Relaxed structures from a DFT study of CH2CHCH2 adsorbed on Ni-terminated δ-Ni2Si(100) (axes b < a < c) precovered with 5.7 SiCl per nm²

They can include metastable forms and reference structures, such as a clean host or a free molecule. Learned potentials proposed many of the starting structures, and made any amorphous part.

A slab (C3Cl6H5Ni48Si30), relaxed in rev-vdW-DF2 with the first 32 atoms held:
92
Lattice="10.2355 0 0 -0.551 10.2207 0 0 0 22.5" pbc="T T F"
Ni 0.311 1.679 6
Ni 7.85 4.234 6
Ni 5.154 6.789 6
Ni 2.457 9.344 6
Ni 4.737 0.949 6.646
Ni 2.041 3.504 6.646
Ni 9.58 6.059 6.646
Ni 6.883 8.614 6.646
Si 9.008 0.055 6.872
Si 6.311 2.61 6.872
Si 3.615 5.165 6.872
Si 0.918 7.72 6.872
Si 2.542 1.332 7.232
Si -0.155 3.887 7.232
Si 7.384 6.443 7.232
Si 4.687 8.998 7.232
Ni 8.507 2.226 7.459
Ni 5.81 4.782 7.459
Ni 3.114 7.337 7.459
Ni 0.417 9.892 7.459
Ni 6.777 0.401 8.104
Ni 4.081 2.956 8.104
Ni 1.384 5.511 8.104
Ni 8.923 8.067 8.104
Ni 0.762 2.154 8.508
Ni 8.3 4.709 8.508
Ni 5.604 7.264 8.508
Ni 2.907 9.819 8.508
Ni 9.268 0.329 9.154
Ni 6.571 2.884 9.154
Ni 3.874 5.439 9.154
Ni 1.178 7.994 9.154
Si 4.99 1.212 9.304
Si 2.298 3.774 9.32
Si 9.83 6.319 9.314
Si 7.125 8.878 9.343
Si 8.77 2.507 9.723
Si 6.064 5.035 9.746
Si 0.679 10.176 9.698
Si 3.373 7.61 9.755
Ni 2.794 1.602 9.945
Ni 7.625 6.696 9.949
Ni 0.088 4.153 9.961
Ni 4.94 9.247 9.982
Ni 7.217 0.918 10.524
Ni 1.859 5.963 10.534
Ni 4.543 3.439 10.614
Ni 9.367 8.547 10.551
Ni 0.325 1.662 11.043
Ni 7.823 4.158 11.116
Ni 5.121 6.729 11.09
Ni 2.419 9.402 11.056
Ni 4.737 0.938 11.535
Ni 2.037 3.485 11.562
Ni 9.541 6.027 11.59
Ni 6.833 8.522 11.642
Si 0.916 7.749 11.748
Si 8.964 0.013 11.753
Si 6.296 2.556 12.079
Si 3.576 5.113 12.062
Si 7.324 6.333 12.227
Si 2.583 1.322 12.268
Si -0.15 3.845 12.265
Si 4.6 8.981 12.307
Ni 3.06 7.321 12.432
Ni 8.562 2.164 12.559
Ni 5.756 4.715 12.584
Ni 0.389 9.983 12.658
Ni 6.737 0.371 12.897
Ni 1.377 5.48 12.948
Ni 4.081 2.892 13.01
Ni 8.9 8.013 13.019
Si 0.035 1.356 13.936
Si 9.84 6.242 14.033
Si 7.159 8.903 14.085
Si 2.038 7.128 14.44
Si 0.278 8.72 14.536
Si 8.084 0.994 14.599
C 5.477 4.378 14.609
H 6.441 3.91 14.839
C 4.262 2.193 14.95
C 4.3 3.595 14.925
H 5.416 5.435 14.897
H 5.185 1.614 14.955
H 3.386 4.141 15.183
H 3.379 1.686 15.337
Cl 0.957 2.565 15.366
Cl 8.872 5.346 15.627
Cl 6.146 7.931 15.617
Cl 2.809 6.618 16.308
Cl 7.522 1.833 16.409
Cl -0.169 9.215 16.511

A slab (C3Cl6H5Ni48Si30), relaxed in rev-vdW-DF2 with the first 32 atoms held:
92
Lattice="10.2355 0 0 -0.551 10.2207 0 0 0 22.5" pbc="T T F"
Ni 0.311 1.679 6
Ni 7.85 4.234 6
Ni 5.154 6.789 6
Ni 2.457 9.344 6
Ni 4.737 0.949 6.646
Ni 2.041 3.504 6.646
Ni 9.58 6.059 6.646
Ni 6.883 8.614 6.646
Si 9.008 0.055 6.872
Si 6.311 2.61 6.872
Si 3.615 5.165 6.872
Si 0.918 7.72 6.872
Si 2.542 1.332 7.232
Si -0.155 3.887 7.232
Si 7.384 6.443 7.232
Si 4.687 8.998 7.232
Ni 8.507 2.226 7.459
Ni 5.81 4.782 7.459
Ni 3.114 7.337 7.459
Ni 0.417 9.892 7.459
Ni 6.777 0.401 8.104
Ni 4.081 2.956 8.104
Ni 1.384 5.511 8.104
Ni 8.923 8.067 8.104
Ni 0.762 2.154 8.508
Ni 8.3 4.709 8.508
Ni 5.604 7.264 8.508
Ni 2.907 9.819 8.508
Ni 9.268 0.329 9.154
Ni 6.571 2.884 9.154
Ni 3.874 5.439 9.154
Ni 1.178 7.994 9.154
Si 4.99 1.212 9.304
Si 2.298 3.774 9.32
Si 9.83 6.319 9.315
Si 7.125 8.878 9.343
Si 8.77 2.507 9.723
Si 6.063 5.034 9.746
Si 0.679 10.176 9.698
Si 3.373 7.61 9.754
Ni 2.794 1.601 9.944
Ni 7.625 6.696 9.949
Ni 0.087 4.153 9.961
Ni 4.94 9.247 9.982
Ni 7.217 0.919 10.524
Ni 1.859 5.962 10.534
Ni 4.542 3.438 10.614
Ni 9.367 8.546 10.551
Ni 0.323 1.66 11.043
Ni 7.82 4.154 11.118
Ni 5.119 6.726 11.091
Ni 2.417 9.4 11.056
Ni 4.734 0.936 11.535
Ni 2.034 3.482 11.563
Ni 9.538 6.024 11.59
Ni 6.831 8.519 11.64
Si 0.913 7.746 11.749
Si 8.962 0.011 11.753
Si 6.293 2.553 12.08
Si 3.572 5.11 12.063
Si 7.32 6.329 12.227
Si 2.579 1.318 12.267
Si -0.154 3.841 12.265
Si 4.597 8.977 12.305
Ni 3.057 7.318 12.434
Ni 8.559 2.16 12.561
Ni 5.753 4.71 12.587
Ni 0.385 9.979 12.657
Ni 6.734 0.368 12.895
Ni 1.373 5.477 12.947
Ni 4.077 2.887 13.01
Ni 8.896 8.009 13.018
Si 0.028 1.349 13.939
Si 9.835 6.237 14.031
Si 7.153 8.897 14.082
Si 2.033 7.124 14.441
Si 0.274 8.715 14.536
Si 8.077 0.986 14.6
C 5.464 4.367 14.61
H 6.429 3.901 14.84
C 4.287 3.584 14.927
H 5.401 5.424 14.895
H 5.173 1.6 14.957
C 4.25 2.182 14.952
H 3.372 4.128 15.182
H 3.366 1.675 15.337
Cl 0.949 2.56 15.368
Cl 8.863 5.338 15.621
Cl 6.135 7.92 15.607
Cl 2.799 6.611 16.31
Cl 7.512 1.824 16.409
Cl -0.179 9.207 16.511

A slab (C3Cl6H5Ni48Si30), relaxed in rev-vdW-DF2 with the first 32 atoms held:
92
Lattice="10.2355 0 0 -0.551 10.2207 0 0 0 22.5" pbc="T T F"
Ni 0.311 1.679 6
Ni 7.85 4.234 6
Ni 5.154 6.789 6
Ni 2.457 9.344 6
Ni 4.737 0.949 6.646
Ni 2.041 3.504 6.646
Ni 9.58 6.059 6.646
Ni 6.883 8.614 6.646
Si 9.008 0.055 6.872
Si 6.311 2.61 6.872
Si 3.615 5.165 6.872
Si 0.918 7.72 6.872
Si 2.542 1.332 7.232
Si -0.155 3.887 7.232
Si 7.384 6.443 7.232
Si 4.687 8.998 7.232
Ni 8.507 2.226 7.459
Ni 5.81 4.782 7.459
Ni 3.114 7.337 7.459
Ni 0.417 9.892 7.459
Ni 6.777 0.401 8.104
Ni 4.081 2.956 8.104
Ni 1.384 5.511 8.104
Ni 8.923 8.067 8.104
Ni 0.762 2.154 8.508
Ni 8.3 4.709 8.508
Ni 5.604 7.264 8.508
Ni 2.907 9.819 8.508
Ni 9.268 0.329 9.154
Ni 6.571 2.884 9.154
Ni 3.874 5.439 9.154
Ni 1.178 7.994 9.154
Si 4.99 1.213 9.32
Si 2.295 3.757 9.345
Si 9.822 6.326 9.318
Si 7.136 8.886 9.323
Si 6.071 5.06 9.716
Si 3.386 7.612 9.699
Si 8.747 2.499 9.75
Si 0.68 10.161 9.751
Ni 0.089 4.145 9.942
Ni 2.781 1.596 9.983
Ni 7.629 6.7 9.969
Ni 4.945 9.262 9.962
Ni 4.577 3.42 10.533
Ni 9.345 8.565 10.532
Ni 7.235 0.905 10.609
Ni 1.841 5.979 10.557
Ni 0.281 1.639 11.067
Ni 7.754 4.22 11.111
Ni 5.131 6.792 11.054
Ni 2.517 9.299 11.051
Ni 4.721 0.927 11.555
Ni 1.955 3.447 11.646
Ni 9.534 6.027 11.593
Ni 6.856 8.613 11.567
Si 0.943 7.715 11.744
Si 3.579 5.111 11.755
Si 8.962 0.021 12.043
Si 6.247 2.581 12.083
Si 9.981 3.836 12.21
Si 2.531 1.235 12.312
Si 7.324 6.446 12.278
Si 4.677 9.031 12.305
Ni 0.406 9.833 12.424
Ni 8.47 2.2 12.525
Ni 5.74 4.823 12.604
Ni 3.192 7.3 12.661
Ni 4.053 2.889 12.91
Ni 8.879 8.072 12.945
Ni 6.766 0.392 12.998
Ni 1.301 5.476 13.024
Si 9.74 6.358 14.043
Si 4.785 6.459 13.973
Si 2.292 3.782 14.079
Si 0.262 8.818 14.435
C 8.574 2.036 14.537
Si 1.933 7.131 14.539
Si 4.56 4.256 14.619
H 9.411 1.363 14.743
C 7.255 1.519 14.787
H 6.467 2.259 14.925
H 8.74 3.061 14.879
C 6.921 0.177 15.012
H 7.161 9.667 15.19
H 5.394 10.167 15.443
Cl 5.866 7.382 15.483
Cl 1.421 2.753 15.656
Cl 8.908 5.455 15.712
Cl -0.314 9.522 16.311
Cl 5.293 3.798 16.503
Cl 2.408 6.692 16.518

A slab (C3Cl6H5Ni48Si30), relaxed in rev-vdW-DF2 with the first 32 atoms held:
92
Lattice="10.2355 0 0 -0.551 10.2207 0 0 0 22.5" pbc="T T F"
Ni 0.311 1.679 6
Ni 7.85 4.234 6
Ni 5.154 6.789 6
Ni 2.457 9.344 6
Ni 4.737 0.949 6.646
Ni 2.041 3.504 6.646
Ni 9.58 6.059 6.646
Ni 6.883 8.614 6.646
Si 9.008 0.055 6.872
Si 6.311 2.61 6.872
Si 3.615 5.165 6.872
Si 0.918 7.72 6.872
Si 2.542 1.332 7.232
Si -0.155 3.887 7.232
Si 7.384 6.443 7.232
Si 4.687 8.998 7.232
Ni 8.507 2.226 7.459
Ni 5.81 4.782 7.459
Ni 3.114 7.337 7.459
Ni 0.417 9.892 7.459
Ni 6.777 0.401 8.104
Ni 4.081 2.956 8.104
Ni 1.384 5.511 8.104
Ni 8.923 8.067 8.104
Ni 0.762 2.154 8.508
Ni 8.3 4.709 8.508
Ni 5.604 7.264 8.508
Ni 2.907 9.819 8.508
Ni 9.268 0.329 9.154
Ni 6.571 2.884 9.154
Ni 3.874 5.439 9.154
Ni 1.178 7.994 9.154
Si 4.988 1.221 9.343
Si 2.295 3.778 9.315
Si 9.829 6.327 9.292
Si 7.128 8.873 9.333
Si 8.774 2.5 9.697
Si 6.075 5.051 9.745
Si 3.353 7.605 9.747
Si 0.691 10.171 9.703
Ni 0.086 4.155 9.934
Ni 2.802 1.597 9.964
Ni 7.619 6.706 9.971
Ni 4.919 9.258 9.957
Ni 9.429 8.526 10.54
Ni 7.224 0.884 10.558
Ni 4.533 3.463 10.552
Ni 1.837 6.005 10.618
Ni 0.295 1.655 11.039
Ni 7.899 4.181 11.083
Ni 5.085 6.716 11.103
Ni 2.364 9.323 11.143
Ni 1.964 3.504 11.539
Ni 9.558 6.071 11.525
Ni 4.725 0.92 11.642
Ni 6.785 8.532 11.613
Si 8.415 10.209 11.704
Si 6.352 2.595 11.825
Si 3.543 5.114 12.063
Si 0.861 7.694 12.072
Si 2.501 1.293 12.239
Si 4.573 8.909 12.222
Si -0.204 3.942 12.255
Si 7.363 6.332 12.284
Ni 5.789 4.694 12.492
Ni 8.564 2.178 12.627
Ni 3.037 7.272 12.597
Ni 0.34 9.924 12.623
Ni 3.926 2.945 12.89
Ni 8.879 8.011 12.927
Ni 6.711 0.351 13.015
Ni 1.297 5.507 13.016
Si 0.188 1.529 13.735
Si 7.083 8.765 14.013
Si 5.016 1.329 14.1
Si 5.467 3.647 14.42
Si 8.176 0.958 14.588
C 2.7 7.019 14.621
Si 9.409 9.449 14.572
H 2.18 7.959 14.842
C 1.98 5.801 14.932
H 3.755 7.017 14.924
C 0.583 5.684 14.959
H -0.048 6.573 14.962
H 2.574 4.92 15.195
Cl 1.177 2.393 15.358
H 0.129 4.774 15.35
Cl 4.09 0.274 15.633
Cl 6.209 7.835 15.646
Cl 5.119 4.417 16.319
Cl 7.821 1.629 16.51
Cl -0.081 9.061 16.462

A slab (Cl6Ni48Si30), relaxed in rev-vdW-DF2 with the first 32 atoms held:
84
Lattice="10.2355 0 0 -0.551 10.2207 0 0 0 22.5" pbc="T T F"
Ni 0.311 1.679 6
Ni 7.85 4.234 6
Ni 5.154 6.789 6
Ni 2.457 9.344 6
Ni 4.737 0.949 6.646
Ni 2.041 3.504 6.646
Ni 9.58 6.059 6.646
Ni 6.883 8.614 6.646
Si 9.008 0.055 6.872
Si 6.311 2.61 6.872
Si 3.615 5.165 6.872
Si 0.918 7.72 6.872
Si 2.542 1.332 7.232
Si -0.155 3.887 7.232
Si 7.384 6.443 7.232
Si 4.687 8.998 7.232
Ni 8.507 2.226 7.459
Ni 5.81 4.782 7.459
Ni 3.114 7.337 7.459
Ni 0.417 9.892 7.459
Ni 6.777 0.401 8.104
Ni 4.081 2.956 8.104
Ni 1.384 5.511 8.104
Ni 8.923 8.067 8.104
Ni 0.762 2.154 8.508
Ni 8.3 4.709 8.508
Ni 5.604 7.264 8.508
Ni 2.907 9.819 8.508
Ni 9.268 0.329 9.154
Ni 6.571 2.884 9.154
Ni 3.874 5.439 9.154
Ni 1.178 7.994 9.154
Si 4.991 1.221 9.344
Si 2.305 3.77 9.336
Si 9.836 6.315 9.313
Si 7.12 8.886 9.347
Si 8.774 2.498 9.715
Si 3.366 7.612 9.748
Si 0.673 10.168 9.699
Si 6.055 5.021 9.801
Ni 7.626 6.698 9.932
Ni 2.783 1.586 9.958
Ni 0.094 4.149 9.961
Ni 4.938 9.256 9.986
Ni 4.504 3.399 10.53
Ni 7.199 0.966 10.557
Ni 1.894 5.947 10.552
Ni 9.361 8.545 10.559
Ni 0.32 1.643 11.042
Ni 7.901 4.12 11.117
Ni 5.099 6.803 11.076
Ni 2.404 9.389 11.053
Ni 4.729 0.92 11.582
Ni 2.029 3.475 11.574
Ni 9.554 6.024 11.58
Ni 6.84 8.529 11.636
Si 0.911 7.735 11.749
Si 8.951 0.014 11.761
Ni 5.786 4.728 12.233
Si 3.576 5.088 12.212
Si 7.343 6.341 12.209
Si 2.561 1.295 12.281
Si 6.283 2.543 12.269
Si -0.145 3.826 12.269
Si 4.593 8.973 12.311
Ni 3.044 7.318 12.449
Ni 8.581 2.142 12.602
Ni 0.35 9.951 12.663
Ni 6.737 0.344 12.925
Ni 4.067 2.916 12.903
Ni 1.363 5.464 12.956
Ni 8.88 7.982 13.033
Si 0.041 1.318 13.99
Si 9.821 6.207 14.041
Si 7.158 8.889 14.117
Si 2.026 7.09 14.456
Si 8.056 1.01 14.633
Si 0.261 8.688 14.551
Cl 1.173 2.45 15.326
Cl 8.843 5.265 15.593
Cl 6.146 7.852 15.592
Cl 7.323 1.93 16.325
Cl 2.819 6.52 16.281
Cl -0.188 9.156 16.53
